Calculations on randomly placed Al atoms on Pt sites in Pt2Al3 (P-3m1) (6.0 per 100 lattice sites, or 15% of the Pt sites) with DFT-PBEsol yield a typical Pt–Pt NN distance of 2.97 Å, a typical nearest-neighbor distance from Pt to Al of 2.48 Å and a typical Al–Al NN distance of 2.78 Å.